At the r²SCAN-D4//ωB97X-D3(BJ) level, the gas-phase dissociative electron attachment e⁻ + SeMe(SH) → SeMe⁻ + SH (remark: not checked against measurements) shows a thermochemical threshold at 0 K of 0.72 eV.
According to optB88-vdW//PBE0-D3(BJ), the gas-phase reaction Al(acac)I2 → AlI2 + acac (acac: acetylacetonate) (remark: not checked against measurements) has a heat of reaction, ΔH, at 298 K of 531.6 kJ mol⁻¹.